{"compound": "MgSbSe₂Br", "system": "(110)-oriented slab, around 11 Å in thickness, indices relative to the ordered structure's axes", "method": "DFT-PBEsol", "CBM depth below vacuum [eV]": 4.18}
{"compound": "NiTa₂S₆", "space_group": "C2/m, no. 12", "system": "two-dimensional (2D) nanosheet, N = 2 layers", "method": "DFT-PBEsol", "work function φ [eV]": 5.74}
{"compound": "Sc₄CoPd₂Zn", "space_group": "R3̄m, no. 166", "system": "neutral Co vacancy, 32-atom host supercell", "method": "r2SCAN+rVV10", "average DOS within approximately ±0.4 eV of the Fermi level [states/eV per atom]": 0.644}
{"compound": "Zr3Pt4Si4", "space_group": "Immm", "method": "DFT-HSE06", "average DOS within approximately ±0.4 eV of the Fermi level [states/eV per atom]": 0.223}
{"compound": "In₂Ga₂SnO₈", "space_group": "C2/m, no. 12", "system": "neutral Sn-on-Ga antisite, 39-atom supercell, elemental reference states", "method": "DFT-r2SCAN", "formation energy E_f [eV]": 1.67}
{"compound": "CuAl₅", "system": "(110)-oriented slab, ≈9-Å-thick layer, film plane {111} in the underlying cubic frame", "method": "DFT-r2SCAN", "work function φ [eV]": 3.91}
{"compound": "InGa3N4", "space_group": "Pmm2", "system": "neutral Ga vacancy (site 1 of 2), 32-atom cell", "method": "DFT-HSE06", "calculated electronic gap between occupied and empty levels [eV]": 0.846, "total spin moment per cell [Bohr magnetons]": 3, "largest on-site spin moment [Bohr magnetons]": 0.685}
{"compound": "YRuCo2Ga4", "space_group": "R-3m", "system": "Sn substituting for Ga (13-fold site), 1 in 16", "method": "BEEF-vdW", "remark": "doubtful: it includes the strain energy of another functional's geometry", "ΔE_sub [eV]": 0.78}
{"compound": "TiNb₂Si₆", "space_group": "C222, no. 21", "method": "DFT-PBEsol", "average volume per atom [Å3/atom]": 14.2}
{"compound": "Y₄AlCl₅", "space_group": "P1̄, no. 2", "system": "neutral Cl vacancy (site 3 of 3), 30-atom host supercell", "method": "DFT-PBEsol", "average DOS within approximately ±0.4 eV of the Fermi level [states/eV per atom]": 0.432}
{"compound": "Hf3Mo2Pd", "space_group": "Cmmm", "system": "(010) surface, 20.6 Å film", "method": "LDA (VWN)", "average DOS within approximately ±0.2 eV of the Fermi level [states/eV per atom]": 1.034}
{"compound": "Ge₄SiC", "space_group": "I4̄m2, no. 119", "method": "DFT-HSE06", "average DOS within approximately ±0.4 eV of the Fermi level [states/eV per atom]": 0.023}